Simulation summary

Task: estimate the HSE06 hybrid DFT result for NiPo (space group P63/mmc).
Answer: DOS near E<sub>F</sub> (about ±0.4 eV) 0.431 states/eV per atom

Task: estimate the r2SCAN+D3(BJ)-ATM result for indium replacing vanadium (site 2 of 2) in TaV<sub>2</sub>SnS<sub>8</sub> (space group P2/m) (1 in 4).
Answer: DOS near E<sub>F</sub> (about ±0.4 eV) 0.308 states/eV per atom, spin polarization near E<sub>F</sub> 75.73 %, net spin magnetization integrated over the cell 3.989 μ_B and largest on-site spin moment 1.636 μ_B

Q: What does r2SCAN+SOC give for niobium replacing hafnium in ScHfTe<sub>4</sub> (space group P2/m) (1 in 4)?
A: The DOS near E<sub>F</sub> (about ±0.4 eV) is 0.320 states/eV per atom.

Task: estimate the TM result for Mg<sub>5</sub>LaAg<sub>4</sub> (space group P4/mmm).
Answer: DOS near E<sub>F</sub> (about ±0.4 eV) 0.458 states/eV per atom

Task: estimate the r2SCAN meta-GGA result for ScNi<sub>2</sub>P<sub>2</sub> (space group P-3m1).
Answer: DOS near E<sub>F</sub> (about ±0.4 eV) 0.691 states/eV per atom

Q: What does DFT (PBEsol) give for a neutral tantalum monovacancy in TaRu<sub>5</sub> (space group C2/c) (36-atom cell)?
A: The DOS near E<sub>F</sub> (about ±0.4 eV) is 1.032 states/eV per atom.

Task: estimate the r2SCAN meta-GGA result for Ti<sub>2</sub>FeIr (space group Fm-3m).
Answer: DOS near E<sub>F</sub> (about ±0.4 eV) 0.513 states/eV per atom, spin polarization near E<sub>F</sub> 38.13 % and largest on-site spin moment 1.948 μ_B

Q: What does BLYP give for Ni<sub>6</sub>Co<sub>3</sub>Cu<sub>2</sub>Al (space group Immm)?
A: The DOS near E<sub>F</sub> (about ±0.4 eV) is 1.110 states/eV per atom, the spin polarization near E<sub>F</sub> is -57.91 % and the largest on-site spin moment is 1.642 μ_B.

Task: estimate the vdW-DF3-opt1 result for bismuth replacing silicon in IrPtSi (space group F-43m) (1 in 8).
Answer: DOS near E<sub>F</sub> (about ±0.4 eV) 0.317 states/eV per atom

Task: estimate the HSE06 hybrid DFT result for a neutral zirconium monovacancy (site 2 of 5) in HfZr<sub>5</sub>NbN<sub>7</sub> (space group R3m) (42-atom cell).
Answer: DOS near E<sub>F</sub> (about ±0.4 eV) 0.248 states/eV per atom

Q: What does HSE06 hybrid DFT give for Au3Ag6In2 (space group C2/m)?
A: The DOS near E<sub>F</sub> (about ±0.4 eV) is 0.237 states/eV per atom.

Q: What does HSE06 hybrid DFT give for Ti<sub>5</sub>TaIr<sub>2</sub> (space group P-4m2)?
A: The DOS near E<sub>F</sub> (about ±0.4 eV) is 0.783 states/eV per atom.

Q: What does TPSS give for Pd2AuSi4 (space group R-3m)?
A: The DOS near E<sub>F</sub> (about ±0.4 eV) is 0.318 states/eV per atom.

Q: What does HSE12s give for Ti<sub>5</sub>Mo<sub>5</sub>Ge<sub>3</sub>Si<sub>3</sub> (space group Cm)?
A: The DOS near E<sub>F</sub> (about ±0.4 eV) is 0.418 states/eV per atom.

Q: What does r2SCAN+rVV10 give for copper replacing nickel in ZrFeNi<sub>4</sub> (space group F-43m) (1 in 16)?
A: The DOS near E<sub>F</sub> (about ±0.4 eV) is 0.825 states/eV per atom, the spin polarization near E<sub>F</sub> is -52.31 %, the net spin magnetization integrated over the cell is 15.85 μ_B and the largest on-site spin moment is 3.163 μ_B.

Q: What does HSE06 hybrid DFT give for Nb2V5Mo5 (space group C2/m)?
A: The DOS near E<sub>F</sub> (about ±0.4 eV) is 0.714 states/eV per atom.